Relaxed structures from a DFT study of N on O's site near the interface of amorphous HfO2 on amorphous InGa3Zn2O8

They can include metastable forms and reference structures, such as a clean host or a free molecule. Learned potentials proposed many of the starting structures, and made any amorphous part.

A periodic cell (Ga30Hf40In10NO159Zn20, charge +1), relaxed in r2SCAN:
260
Lattice="11 0 0 0 11 0 0 0 25.96" pbc="T T T"
O 6.294 8.364 0.008
Ga 0.873 4.824 0.207
O 0.622 1.316 0.363
Ga 1.829 9.34 0.541
O 4.523 5.733 0.737
O 4.295 10.982 0.663
O 0.556 8.033 0.808
O 3.47 8.451 0.906
Zn 4.77 1.886 0.974
O 10.287 5.82 0.956
In 9.707 2.442 1.07
O 7.694 9.939 1.336
Zn 7.279 0.838 1.728
O 1.85 5.503 1.686
O 7.192 5.865 1.717
Zn 7.09 7.962 1.784
In 9.796 9.813 1.807
O 1.06 10.361 1.921
Ga 1.413 1.304 2.094
Zn 5.71 4.577 2.059
Ga 4.521 9.774 2.093
O 3.17 2.033 2.171
O 6.212 2.627 2.152
Ga 0.529 6.775 2.266
O 9.053 7.772 2.325
O 9.342 0.86 2.447
O 0.602 3.049 2.354
In 3.489 6.77 2.449
Ga 8.91 5.613 2.532
O 8.909 3.725 2.561
Zn 2.651 3.847 2.69
O 5.253 8.082 2.859
O 5.793 0.064 3.008
O 1.735 7.854 3.158
O 4.256 4.906 3.383
O 3.367 10.177 3.479
Zn 7.536 2.907 3.619
O 10.61 5.81 3.565
Zn 4.079 1.031 3.687
Ga 1.526 9.672 3.701
Ga 0.186 4.08 3.858
O 1.196 0.791 4.027
O 10.33 9.654 3.959
O 8.197 6.055 4.309
In 10.107 0.825 4.451
In 9.08 7.964 4.465
Ga 6.778 10.672 4.492
O 1.917 4.25 4.581
Ga 5.495 7.878 4.703
O 7.127 8.903 4.703
O 8.058 0.995 4.936
O 3.519 6.917 4.878
O 10.268 2.994 5.024
O 6.667 3.563 5.158
Ga 3.48 5.062 5.154
O 3.751 1.978 5.278
Ga 7.266 5.205 5.606
O 1.649 9.357 5.562
O 5.933 6.45 5.745
O 5.947 0.276 6.026
In 1.923 1.314 5.959
Ga 2.804 8.082 6.081
Zn 5.1 2.943 6.201
O 4.615 8.74 6.336
O 9.736 7.959 6.438
O 10.844 0.339 6.476
Zn 0.046 9.342 6.634
Ga 7.532 1.208 6.761
Ga 10.447 3.474 6.78
O 4.073 4.558 6.847
Ga 4.741 10.441 7.081
O 1.014 2.633 7.322
O 7.981 5.228 7.343
O 10.585 5.228 7.255
O 3.037 0.067 7.355
Zn 5.653 7.275 7.41
O 9.11 2.358 7.533
O 6.37 2.379 7.619
Ga 9.161 6.663 7.594
O 2.096 7.533 7.689
O 8.346 10.85 7.861
Ga 10.053 0.724 8.114
Zn 1.028 5.946 8.151
O 7.395 7.728 8.251
O 0.437 9.879 8.612
O 5.714 10.496 8.662
In 7.744 3.591 8.805
Ga 4.211 4.684 8.779
Ga 7.383 9.5 8.808
O 4.583 6.715 8.918
Ga 2.237 10.389 8.871
Zn 1.798 2.666 8.989
Zn 5.492 1.543 9.134
O 3.815 2.855 9.099
O 10.221 7.07 9.175
Ga 2.887 7.472 9.431
O 6.012 4.606 9.546
O 2.395 5.53 9.504
O 3.511 9.267 9.608
O 10.189 1.083 9.947
O 2.095 0.814 9.979
Ga 10.816 8.797 10.002
O 7.401 1.807 10.092
In 6.353 6.606 10.137
O 9.177 4.132 10.234
O 8.914 9.559 10.194
Ga 9.68 5.868 10.535
O 6.476 8.923 10.512
O 1.399 7.898 10.583
Ga 8.601 0.505 10.677
O 1.278 3.224 10.741
Ga 4.91 10.019 10.7
O 5.037 0.919 10.948
O 8.227 6.805 11.082
In 3.35 2.191 11.182
Zn 0.722 0.504 11.251
Ga 1.913 4.962 11.366
O 3.635 4.254 11.505
O 0.048 5.402 11.623
Ga 8.028 8.58 11.584
Zn 6.49 2.355 11.739
In 10.347 3.188 11.842
O 0.093 9.672 11.781
O 5.427 6.64 11.986
O 4.566 9.485 12.408
N 8.278 0.238 12.526
Ga 1.109 8.126 12.495
Ga 4.901 5.024 12.551
O 2.812 1.067 12.835
O 0.03 1.437 12.812
O 8.07 1.743 12.784
O 2.098 6.425 12.77
O 5.838 3.534 13.041
Zn 5.749 8.167 13.223
O 1.309 3.813 13.313
O 7.7 8.538 13.327
Zn 10.086 10.669 13.318
O 10.551 7.446 13.352
O 9.621 4.167 13.611
Zn 3.395 10.312 13.596
Hf 0.171 5.517 13.795
O 2.103 8.699 14.021
Hf 1.702 2.083 14.136
O 4.207 5.268 14.272
Hf 7.291 0.683 14.476
Hf 3.12 6.945 14.647
Zn 9.058 7.744 14.584
O 4.925 7.845 14.928
O 0.072 10.465 14.963
O 5.604 1.784 15.079
Hf 5.163 3.737 15.197
O 5.858 10.35 15.231
O 1.572 5.742 15.28
O 8.54 2.109 15.386
O 8.533 10.541 15.404
O 2.88 10.903 15.373
O 3.084 2.905 15.467
O 6.934 4.835 15.478
O 9.964 5.858 15.507
Hf 8.782 4.139 15.567
O 0.649 1.849 15.829
O 7.942 7.773 16.149
Hf 1.395 9.453 16.103
Hf 9.905 0.78 16.212
Hf 4.551 0.507 16.387
Hf 6.143 8.686 16.421
O 2.626 7.75 16.526
O 10.858 8.024 16.678
O 10.926 3.982 16.945
Hf 0.521 6.086 16.983
Hf 1.814 2.957 17.191
O 5.231 3.958 17.177
O 8.386 4.29 17.563
O 5.389 7.16 17.578
O 4.707 9.747 17.567
O 10.135 10.333 17.644
O 5.991 1.132 17.717
Hf 6.742 5.547 17.8
Hf 9.057 8.479 17.791
O 2.073 10.113 17.839
O 3.455 1.752 17.865
O 9.459 1.774 17.963
O 2.091 4.845 17.954
O 7.337 9.582 18.009
Hf 3.556 8.084 18.384
O 0.997 1.764 18.661
O 8.142 6.805 18.676
Hf 9.992 3.618 18.804
O 10.674 5.738 18.835
Hf 5.246 2.771 18.852
O 1.596 7.543 18.997
Hf 10.109 0.43 19.343
Hf 2.63 0.446 19.355
Hf 6.498 10.986 19.353
O 6.044 4.731 19.45
O 3.767 6.426 19.633
O 10.053 8.365 19.578
O 6.927 2.076 19.862
Hf 1.733 5.635 19.875
O 4.625 0.904 20.01
O 3.339 9.414 20.025
O 8.763 4.48 20.14
O 0.796 10.716 20.225
O 8.392 10.793 20.192
O 0.67 3.923 20.264
O 4.136 3.405 20.431
Hf 9.393 6.429 20.402
O 9.821 2.104 20.53
Hf 0.865 8.71 20.548
O 6.157 9.738 20.994
O 2.34 1.597 21.147
Hf 4.697 5.3 21.148
Hf 7.647 3.246 21.333
O 0.349 6.731 21.265
O 8.042 7.638 21.335
Hf 0.555 2.366 21.522
O 2.615 5.546 21.711
Hf 4.355 9.014 21.847
Hf 8.113 9.572 21.862
Hf 4.19 1.987 22.016
O 6.592 4.861 21.983
O 5.275 7.149 22
O 10.263 9.437 21.955
O 2.275 8.383 22.096
O 9.079 5.58 22.396
O 6.209 2.121 22.519
O 4.184 10.932 22.512
O 4.21 3.958 22.895
Hf 7.22 6.613 22.928
O 8.674 2.793 23.017
O 0.463 3.502 23.136
Hf 1.623 6.711 23.061
O 0.413 0.937 23.225
O 7.235 8.644 23.532
O 8.68 10.729 23.517
Hf 10.68 10.146 23.758
Hf 9.618 4.395 23.925
O 3.167 1.698 24.026
O 0.332 8.18 23.958
O 4.276 8.898 24.002
Hf 7.091 2.173 24.419
O 3.11 6.338 24.385
O 0.319 5.773 24.521
O 5.805 5.936 24.472
Hf 3.922 10.839 24.547
O 6.062 0.274 24.671
Hf 1.258 2.172 24.651
O 8.538 6.446 24.681
Hf 4.132 4.462 24.776
O 1.915 10.27 24.938
O 8.032 3.873 25.155
Hf 7.497 9.943 25.167
Hf 4.642 7.439 25.345
O 5.412 2.987 25.402
Hf 10.204 7.339 25.395
O 10.679 3.481 25.529
O 2.331 3.806 25.482
O 9.613 9.389 25.525
Zn 7.204 5.466 25.82
O 8.186 1.226 25.896

A periodic cell (Ga30Hf40In10NO159Zn20, charge +1), relaxed in r2SCAN:
260
Lattice="11 0 0 0 11 0 0 0 25.96" pbc="T T T"
O 6.331 8.392 0.006
Ga 0.914 4.833 0.197
O 0.676 1.323 0.357
Ga 1.853 9.357 0.553
O 4.561 5.739 0.743
O 4.323 10.986 0.662
O 10.327 5.83 0.946
O 0.544 8.084 0.85
O 3.487 8.456 0.909
Zn 4.818 1.884 0.985
In 9.777 2.438 1.082
O 7.747 9.956 1.322
Zn 7.333 0.846 1.723
O 1.879 5.512 1.677
O 7.222 5.861 1.713
Zn 7.122 7.971 1.782
In 9.838 9.801 1.82
O 1.1 10.377 1.941
Ga 1.452 1.297 2.109
O 6.264 2.623 2.147
Zn 5.749 4.574 2.069
Ga 4.544 9.774 2.094
O 3.204 2.03 2.169
Ga 0.56 6.779 2.273
O 9.065 7.771 2.341
O 0.639 3.04 2.353
O 9.387 0.859 2.461
Ga 8.938 5.623 2.53
In 3.516 6.767 2.456
O 8.954 3.732 2.552
Zn 2.682 3.841 2.696
O 5.276 8.082 2.854
O 5.82 0.057 2.983
O 1.764 7.86 3.161
O 4.285 4.9 3.38
O 3.397 10.169 3.49
Zn 7.597 2.889 3.619
O 10.635 5.809 3.559
Zn 4.109 1.018 3.692
Ga 1.555 9.67 3.73
Ga 0.198 4.073 3.852
O 10.348 9.643 3.977
O 1.21 0.772 4.059
O 8.227 6.05 4.303
In 10.12 0.798 4.489
In 9.098 7.958 4.492
Ga 6.789 10.653 4.475
O 1.927 4.273 4.559
Ga 5.483 7.884 4.707
O 7.136 8.888 4.707
O 8.057 0.98 4.935
O 3.526 6.91 4.87
O 10.279 2.977 5.009
O 6.683 3.553 5.133
O 3.732 2.012 5.233
Ga 3.495 5.057 5.151
Ga 7.26 5.204 5.564
O 1.657 9.334 5.592
O 5.932 6.442 5.723
O 5.906 0.258 5.979
In 1.945 1.305 5.979
Ga 2.798 8.039 6.106
Zn 5.1 2.923 6.161
O 4.611 8.713 6.347
O 9.76 7.93 6.465
O 10.831 0.34 6.551
Zn 0.054 9.335 6.683
Ga 7.463 1.174 6.751
Ga 10.464 3.44 6.768
O 4.089 4.536 6.833
Ga 4.771 10.409 7.107
O 1.071 2.684 7.288
O 10.543 5.172 7.319
O 7.947 5.251 7.311
O 3.073 0.071 7.36
Zn 5.706 7.269 7.402
O 9.076 2.381 7.509
O 6.304 2.348 7.592
Ga 9.147 6.662 7.639
O 2.079 7.416 7.682
O 8.29 10.834 7.833
Ga 9.935 0.721 8.15
Zn 0.999 5.861 8.223
O 7.427 7.705 8.264
O 0.493 9.764 8.634
In 7.697 3.643 8.674
Ga 4.219 4.666 8.749
O 5.751 10.437 8.666
O 4.579 6.692 8.861
Ga 7.408 9.472 8.861
Ga 2.241 10.377 8.851
Zn 1.837 2.649 8.974
Zn 5.44 1.598 9.225
O 3.808 2.878 9.174
O 10.185 6.942 9.248
Ga 2.891 7.411 9.412
O 2.445 5.454 9.537
O 6.005 4.627 9.575
O 3.47 9.207 9.575
O 2 0.809 9.927
O 10.018 1.144 9.941
O 7.231 2.076 10.045
Ga 10.893 8.672 10.022
O 9.083 9.415 10.037
In 6.275 6.621 10.179
O 8.841 4.158 10.526
O 6.389 8.817 10.516
O 1.426 7.725 10.611
O 1.23 3.198 10.711
Ga 9.555 5.891 10.697
Ga 4.837 9.938 10.681
O 4.845 0.768 10.868
Ga 8.369 0.899 10.86
Zn 0.584 0.462 11.136
O 8.112 6.846 11.208
In 3.257 2.032 11.288
Ga 1.907 4.893 11.342
N 8.642 10.099 11.306
Zn 7.212 3.315 11.638
O 0.031 5.36 11.61
O 3.537 4.05 11.756
O 0.243 9.584 11.791
In 10.386 3.212 11.883
O 5.122 6.621 11.932
Ga 7.753 8.553 11.862
O 4.488 9.475 12.431
O 7.768 1.527 12.514
Ga 1.096 8.014 12.524
O 10.678 1.281 12.64
Ga 4.774 5.004 12.632
O 2.081 6.3 12.84
O 2.451 0.93 12.872
Zn 9.88 10.469 13.018
O 6.182 3.907 13.067
O 1.08 3.63 13.321
O 10.475 7.361 13.339
Zn 5.479 8.047 13.255
O 9.476 4.282 13.606
O 7.4 8.226 13.578
Zn 3.227 10.261 13.571
Hf 0.18 5.454 13.819
O 1.997 8.597 14.097
Hf 1.204 1.829 14.214
Hf 7.024 0.929 14.27
O 4.295 5.208 14.457
O 8.677 10.739 14.546
Zn 8.888 7.342 14.583
Hf 3.08 6.888 14.746
O 5.271 1.915 14.928
O 4.817 7.888 15.039
O 0.387 10.988 15.143
Hf 5.677 3.924 15.164
O 10.499 2.382 15.265
O 1.595 5.622 15.326
O 5.984 10.491 15.317
O 7.942 2.165 15.469
O 3.062 10.575 15.473
O 2.426 2.455 15.644
O 7.261 5.012 15.612
O 10.065 5.81 15.59
Hf 9.141 3.956 15.715
Hf 9.645 0.777 16.022
O 7.961 7.764 16.224
Hf 1.382 9.514 16.19
Hf 4.53 0.604 16.372
Hf 6.16 8.733 16.415
O 2.555 7.652 16.616
O 10.896 8.035 16.693
O 0.083 3.979 17.076
O 5.342 3.972 17.123
Hf 0.682 6.172 17.059
Hf 1.923 3.068 17.418
O 10.129 10.331 17.442
O 5.465 7.191 17.612
O 4.781 9.773 17.642
O 6.03 1.163 17.681
O 8.504 4.278 17.653
O 9.473 1.791 17.84
Hf 6.884 5.599 17.782
Hf 9.11 8.459 17.804
O 7.436 9.655 17.919
O 2.119 10.063 17.91
O 3.548 1.806 17.952
O 2.275 4.974 18.015
Hf 3.624 8.094 18.407
O 1.022 1.65 18.554
O 8.23 6.813 18.732
Hf 5.349 2.809 18.839
Hf 10.046 3.606 18.861
O 10.762 5.742 18.881
O 1.655 7.553 19.047
Hf 10.207 0.423 19.175
Hf 6.567 0.002 19.306
Hf 2.737 0.419 19.39
O 6.154 4.735 19.438
O 10.137 8.411 19.575
O 3.85 6.484 19.698
O 7.015 2.084 19.834
Hf 1.804 5.657 19.944
O 4.719 0.919 20.03
O 3.391 9.438 20.059
O 8.494 10.789 20.114
O 0.839 3.844 20.192
O 0.836 10.749 20.229
O 8.897 4.494 20.254
O 9.927 2.063 20.424
O 4.228 3.431 20.43
Hf 9.477 6.462 20.453
Hf 0.933 8.751 20.581
O 6.232 9.759 20.954
O 2.416 1.591 21.116
Hf 4.775 5.325 21.165
Hf 7.653 3.279 21.323
O 0.42 6.744 21.3
O 8.111 7.677 21.342
Hf 0.606 2.294 21.503
O 2.691 5.563 21.757
Hf 8.188 9.621 21.827
Hf 4.44 9.033 21.862
Hf 4.26 2.003 22.014
O 6.662 4.906 21.997
O 5.345 7.175 22.021
O 10.335 9.427 21.977
O 2.345 8.409 22.117
O 6.266 2.136 22.514
O 9.149 5.676 22.466
O 4.268 10.95 22.521
O 8.745 2.799 22.95
O 4.285 3.968 22.902
Hf 7.276 6.675 22.958
O 0.511 3.483 23.09
Hf 1.689 6.745 23.093
O 0.484 0.932 23.21
O 7.248 8.713 23.495
O 8.74 10.758 23.5
Hf 10.739 10.152 23.776
Hf 9.699 4.372 23.877
O 3.216 1.707 24.013
O 0.411 8.199 23.994
O 4.319 8.912 24.012
Hf 7.146 2.194 24.416
O 3.154 6.35 24.414
O 0.357 5.778 24.51
O 5.841 5.957 24.477
Hf 1.313 2.179 24.647
Hf 3.969 10.85 24.555
O 6.114 0.304 24.688
O 8.527 6.582 24.733
Hf 4.19 4.475 24.785
O 1.955 10.288 24.945
O 8.075 3.925 25.069
Hf 7.549 9.957 25.152
O 5.468 2.997 25.407
Hf 10.245 7.346 25.399
Hf 4.683 7.453 25.365
O 10.723 3.486 25.516
O 2.374 3.818 25.466
O 9.656 9.41 25.511
Zn 7.257 5.485 25.815
O 8.25 1.273 25.89

A periodic cell (Ga30Hf40In10NO159Zn20, charge +1), relaxed in r2SCAN:
260
Lattice="11 0 0 0 11 0 0 0 25.96" pbc="T T T"
O 6.272 8.404 0.05
Ga 0.833 4.812 0.268
O 0.607 1.314 0.365
Ga 1.817 9.323 0.559
O 4.261 10.977 0.666
O 4.495 5.732 0.756
O 0.605 7.963 0.781
O 3.458 8.45 0.94
Zn 4.763 1.876 1.003
O 10.253 5.792 0.985
In 9.692 2.438 1.086
O 7.688 9.961 1.369
Zn 7.265 0.859 1.731
O 1.835 5.501 1.725
O 7.188 5.873 1.717
Zn 7.106 7.97 1.817
In 9.793 9.849 1.835
O 1.034 10.349 1.912
Ga 1.404 1.304 2.106
Zn 5.755 4.561 2.147
Ga 4.516 9.759 2.096
O 3.161 2.028 2.171
O 6.227 2.605 2.151
O 0.602 3.062 2.342
Ga 0.515 6.78 2.295
O 9.109 7.803 2.28
O 9.353 0.873 2.465
Ga 8.91 5.582 2.523
In 3.472 6.763 2.51
O 8.884 3.706 2.567
Zn 2.678 3.836 2.723
O 5.255 8.072 2.868
O 5.774 0.052 2.98
O 1.704 7.867 3.183
O 4.278 4.892 3.395
O 3.356 10.164 3.467
O 10.597 5.8 3.584
Zn 4.067 1.004 3.696
Zn 7.579 2.811 3.653
Ga 1.515 9.682 3.722
Ga 0.225 4.084 3.874
O 1.219 0.77 4.023
O 10.356 9.662 3.977
O 8.161 6.111 4.226
Ga 6.802 10.648 4.43
In 10.144 0.822 4.493
In 9.142 7.954 4.458
O 1.945 4.277 4.581
O 7.178 8.887 4.644
Ga 5.531 7.88 4.707
O 8.07 0.993 4.889
O 3.505 6.89 4.858
O 10.332 2.964 5.016
O 6.609 3.593 5.064
Ga 3.52 5.045 5.192
O 3.729 1.97 5.26
Ga 7.252 5.213 5.497
O 1.711 9.384 5.593
O 5.931 6.443 5.737
O 5.956 0.232 5.949
In 1.981 1.169 6.014
Ga 2.834 8.058 6.087
Zn 5.114 2.88 6.175
O 4.657 8.681 6.318
O 9.826 7.92 6.416
O 10.915 0.325 6.503
Ga 7.559 1.064 6.741
Zn 0.107 9.325 6.692
Ga 10.615 3.39 6.779
O 4.15 4.525 6.863
Ga 4.856 10.354 7.093
O 10.66 5.147 7.229
O 8.048 5.227 7.174
O 3.177 0.03 7.412
O 1.173 2.584 7.354
Zn 5.75 7.246 7.439
O 6.417 2.305 7.516
O 9.223 2.307 7.481
Ga 9.247 6.615 7.569
O 2.167 7.446 7.679
O 8.47 10.756 7.755
Ga 10.083 0.671 8.171
Zn 1.046 5.897 8.213
O 7.501 7.633 8.268
In 7.846 3.607 8.498
O 0.586 9.877 8.63
O 5.941 10.35 8.556
Ga 4.323 4.673 8.798
Ga 7.604 9.421 8.863
Ga 2.374 10.386 8.943
Zn 1.955 2.627 9.05
O 4.692 6.645 8.956
Zn 5.71 1.367 9.13
O 10.354 6.949 9.115
O 3.965 2.863 9.157
Ga 2.955 7.401 9.417
O 2.472 5.476 9.529
O 6.201 4.602 9.587
O 3.612 9.172 9.589
O 7.442 1.926 9.883
O 10.21 1.077 9.982
Ga 10.887 8.767 9.979
O 2.25 0.822 10.051
O 9.103 9.338 10.072
O 8.979 4.268 10.219
In 6.512 6.658 10.208
Ga 9.702 5.928 10.559
O 1.452 7.818 10.569
O 6.568 8.867 10.573
O 1.197 3.224 10.707
O 5.107 0.638 10.808
Ga 4.964 9.825 10.777
Ga 8.593 0.96 10.93
Zn 7.24 3.55 11.129
Zn 0.757 0.566 11.184
In 3.728 2.103 11.203
O 8.349 6.915 11.2
Ga 1.931 4.882 11.346
O 3.617 4.16 11.602
O 0.071 5.39 11.649
Ga 8.136 8.795 11.737
O 0.318 9.693 11.763
In 10.456 3.202 11.941
O 5.521 6.469 12.026
O 8.524 2.384 12.24
N 8.447 10.663 12.31
O 4.469 9.236 12.445
Ga 1.222 8.135 12.472
O 5.952 3.285 12.566
Ga 4.951 4.874 12.583
O 2.168 6.419 12.818
O 3.114 1.193 12.948
O 0.224 1.351 12.913
O 7.457 0.189 13.22
Zn 10.222 10.571 13.213
O 1.36 3.822 13.333
Zn 5.781 8.018 13.275
O 10.663 7.495 13.385
O 7.664 8.243 13.435
Zn 3.549 10.35 13.615
O 9.754 4.229 13.738
Hf 7.15 2.044 13.818
Hf 0.251 5.587 13.81
Hf 1.806 2.086 14.116
O 2.127 8.695 14.109
O 4.306 5.192 14.305
Zn 9.036 7.605 14.58
Hf 3.142 6.926 14.666
O 7.022 4.035 14.947
O 5.441 1.84 15.002
O 4.95 7.708 15.026
O 10.744 10.361 15.072
O 8.721 2.043 15.167
O 2.814 10.977 15.337
O 1.598 5.748 15.353
O 5.753 10.259 15.376
Hf 5.009 3.74 15.473
O 9.96 5.975 15.545
O 3.025 3.013 15.598
Hf 8.932 4.153 15.623
O 0.688 1.83 15.849
Hf 1.384 9.462 16.059
Hf 9.979 0.912 16.179
O 7.965 7.868 16.223
Hf 4.583 0.414 16.369
Hf 6.106 8.66 16.486
O 2.596 7.762 16.584
O 10.869 8.114 16.788
O 10.828 4.02 16.936
Hf 0.535 6.198 17.04
Hf 1.75 3.005 17.253
O 5.307 4.13 17.346
O 8.222 4.498 17.49
O 9.84 10.447 17.605
O 5.873 1.183 17.744
O 5.368 7.14 17.731
O 4.636 9.725 17.713
O 1.936 10.232 17.786
O 9.393 1.917 17.895
Hf 9.027 8.537 17.86
O 3.36 1.87 17.97
O 2.025 4.875 18.018
O 7.267 9.617 18.045
Hf 6.709 5.641 18.236
Hf 3.521 8.053 18.454
O 0.864 1.805 18.684
O 10.592 5.783 18.836
Hf 9.926 3.715 18.85
O 8.079 6.949 18.855
Hf 5.132 2.765 18.956
O 1.553 7.531 19.016
Hf 10.006 0.525 19.31
Hf 2.531 0.484 19.36
Hf 6.41 10.982 19.376
O 10.059 8.415 19.622
O 5.987 4.669 19.749
O 3.715 6.419 19.745
O 6.837 2.08 19.887
O 4.532 0.909 20.047
Hf 1.691 5.656 19.953
O 8.621 4.58 20.102
O 3.157 9.43 20.061
O 0.668 10.772 20.206
O 8.33 10.829 20.21
O 0.556 3.964 20.289
O 9.701 2.186 20.504
O 4.016 3.419 20.519
Hf 9.398 6.496 20.487
Hf 0.865 8.771 20.582
O 6.093 9.745 21.014
O 2.24 1.616 21.167
Hf 7.544 3.297 21.35
Hf 4.614 5.291 21.343
O 0.341 6.777 21.289
O 8.034 7.682 21.408
Hf 0.449 2.361 21.545
O 2.53 5.533 21.801
Hf 4.288 9.026 21.892
Hf 8.084 9.622 21.901
O 5.235 7.172 22.049
O 10.239 9.464 21.992
Hf 4.096 1.994 22.078
O 6.549 4.88 22.157
O 2.233 8.405 22.166
O 9.074 5.597 22.401
O 6.131 2.148 22.523
O 4.117 10.94 22.533
O 8.61 2.826 23.004
O 4.15 3.972 22.989
Hf 7.201 6.654 22.99
O 0.408 3.515 23.137
Hf 1.572 6.731 23.144
O 0.362 0.955 23.237
O 8.66 10.76 23.547
O 7.213 8.685 23.576
Hf 10.657 10.152 23.803
O 3.114 1.694 24.047
Hf 9.572 4.411 23.953
O 0.252 8.171 23.983
O 4.261 8.91 24.025
Hf 7.045 2.182 24.425
O 3.078 6.372 24.431
O 5.777 5.975 24.517
O 0.275 5.772 24.567
Hf 3.878 10.842 24.58
O 6.022 0.292 24.672
Hf 1.212 2.193 24.663
O 8.512 6.423 24.7
Hf 4.095 4.492 24.888
O 1.875 10.242 24.939
O 8.004 3.858 25.184
Hf 7.475 9.986 25.21
O 5.378 2.991 25.423
Hf 4.628 7.464 25.394
O 10.641 3.478 25.535
O 2.289 3.811 25.515
Hf 10.159 7.347 25.457
O 9.598 9.402 25.56
Zn 7.159 5.442 25.84
O 8.156 1.215 25.885
